Computed values

r2SCAN meta-GGA run on Ti₆N (P3̄1m) finished: formation energy per atom = -0.6 eV atom⁻¹
MS1 run on Co3N (P6322), -2.25% biaxial strain in the (11-20) plane, other dimensions held finished: magnetic moment = 0.7 μ_B/atom
HSE06 hybrid DFT run on Sr₆Bi₃I₂Br (C2/m) finished: average distance from I to its 6 nearest neighbors = 3.604 angstrom, average distance from Br to its 6 nearest neighbors = 3.554 angstrom
SevenNet-0 (machine-learned potential) run on GaAl₃P₂Bi₂ (R3m) finished: lowest Γ-point phonon frequency excluding acoustic modes (imaginary reported as negative) = 32.15 cm^-1
r2SCAN meta-GGA run on In₂Ga₂P₃As (Cmm2) finished: bulk modulus K = 74 GPa
PET-MAD-S 1.6 (machine-learned potential) run on Ga₃Al₂N₂As₃ (I4̄m2) finished: C44 = 70.72 GPa, Poisson's ratio νH in the Hill approximation = 0.260, hardness (Vickers, empirical estimate) = 8.530 GPa, polycrystalline P-wave velocity = 5.928 km/s, S-wave velocity of the polycrystalline material = 3.377 km/s, Debye temperature ΘD from the average sound velocity = 432.1 K
HSE06 hybrid DFT run on B5N4Sb (Imm2) finished: formation energy per atom = -0.2 eV atom⁻¹
PET-OMat-S (machine-learned potential) run on InGa₅Sb₆ (P3m1), ε_biax = -2% in the (101̄0) plane finished: lowest Γ-point phonon frequency excluding acoustic modes (imaginary reported as negative) = 24.00 cm^-1
DFT (PBEsol) run on MgHg₃RhNi (C2/m) finished: bulk modulus K = 98 GPa
DFT (PBEsol) run on LiZn₃ (P6₃/mmc) finished: DOS within ~0.2 eV of EF = 0.242 states/eV per atom
PBEsol+U+D4 run on barium zinc oxysulfide (BaZnOS) (P6₃mc) finished: static relative permittivity = 11
DFT (PBEsol) run on PdSnSb2 (Cmmm) (remark: without LO-TO splitting) finished: highest Γ-point phonon frequency = 188 cm^-1
PET-OMat-S (machine-learned potential) run on Sc₃Pb (Pm3̄m) finished: VRH shear modulus G = 28.97 GPa, Hill Young's modulus EH = 73.63 GPa, C11 = 78.90 GPa, C12 = 40.81 GPa, C44 = 38.39 GPa, Poisson's ratio νH in the Hill approximation = 0.271
MS-PBEl run on MgCd₂HgS₄ (Pm), +2.4% strain applied along the [001] axis finished: strain energy = 2.189 meV atom⁻¹, applied uniaxial stress (σ > 0 for tension) = 1.256 GPa
MACE-MPA-0 (machine-learned potential) run on Nb₂VMn₃Al₆ (Imm2) finished: bulk modulus K = 145 GPa
vdW-DF2 run on Ti3RuCN3 (P4mm) finished: DOS within ~0.2 eV of EF = 0.450 states/eV per atom
DFT-LDA run on zinc blende ZnTe, +3% [001]/[110] shear strain finished: calculated minimum direct band gap = 0.911 eV [measured: unstrained ZnTe (sphalerite, F-43m): band gap 2.25 eV (at Γ)]
r2SCAN meta-GGA run on Mg₂Rh₃In (Cmmm), -1.5% strain applied along the [100] axis finished: atomic volume = 15 A^3/atom
DD-r2SCANH run on Ba2InPO6 (Fm-3m), +1.5% biaxial strain in the (001) plane finished: calculated band gap = 3.0 eV
DFT-LDA run on CdInGaSnAs₄ (I4̄) finished: enthalpy of mixing ΔH_mix from the I4̄2m end members CdIn₂SnAs₄ and CdGa₂SnAs₄ = -2.281 meV atom⁻¹
MGGAC run on tin monotelluride (SnTe) (Pnma), ε_biax = -3% in the (100) plane finished: DOS within ~0.2 eV of EF = 0.044 states/eV per atom
HSE06 hybrid DFT run on MgLa2SnO6 (R-3) finished: theoretical density = 6.684 g/cm^3, mean NN distance = 2.114 angstrom, unit-cell edge length a = 5.700 angstrom, c-axis lattice parameter = 13.69 angstrom, average distance from the Sn site to its 6 nearest neighbors = 2.047 angstrom
MS-PBEl run on CaMgRh2N2 (Fmmm) finished: DOS within ~0.4 eV of EF = 0.405 states/eV per atom
optB88-vdW run on K2AuBr3Cl (Amm2) (remark: doubtful: a missing or small moment may come from starting with too little spin, or none) finished: DOS within ~0.4 eV of EF = 0.308 states/eV per atom
r2SCAN meta-GGA run on CaCdAsH (P6₃mc), in the unit cell of CaCdPH (remark: without LO-TO splitting) finished: highest Γ-point phonon frequency = 1411 cm^-1
r2SCAN meta-GGA run on Rb₃Li₂I₅ (Immm) finished: formation energy per atom = -1.7 eV atom⁻¹
DFT (PBEsol) run on Ti₄CN₃ (Pmmm) finished: bulk modulus K = 293 GPa
HSE06 hybrid DFT run on stannic oxide (SnO₂) (C2/m) finished: calculated minimum direct band gap = 3.591 eV [measured: SnO2 (P42/mnm): band gap 3.6 eV (bulk)]
HISS run on perovskite strontium ferrate(IV) finished: lowest Γ-point phonon frequency excluding acoustic modes (imaginary reported as negative) = 171.4 cm^-1
r2SCAN meta-GGA run on Ca4PCl5 (C2/m), -2% uniaxial strain along [100] finished: strain energy = 2.478 meV atom⁻¹, applied uniaxial stress (σ > 0 for tension) = -1.473 GPa
HSE06 hybrid DFT run on Rh₃In (Pm3̄m), in the unit cell of Pt₃In finished: DOS within ~0.2 eV of EF = 0.706 states/eV per atom, average Fermi velocity = 4.448 10⁵ m/s
r2SCAN+D4 run on In3Al2P5 (I-4m2), +2% biaxial strain in the (001) plane finished: strain energy = 6.138 meV atom⁻¹, average in-plane stress (σxx + σyy)/2 (tensile > 0) = 2.069 GPa